{"formula": "orthorhombic BaZnTe2O7", "sg": "Ama2, #40", "case": "neutral Te vacancy (VTe), Wyckoff position 4b (0.25, 0.43, 0.25), in the Te-rich limit", "xc": "DFT-r2SCAN", "formation energy [eV]": 5.3}
{"formula": "hexagonal plutonium trihydride(0001)", "sg": "P63/mmc, #194", "case": "H-terminated, with PuH beneath", "xc": "DFT-r2SCAN", "local magnetic moment of the topmost Pu atoms [μB]": 4.14}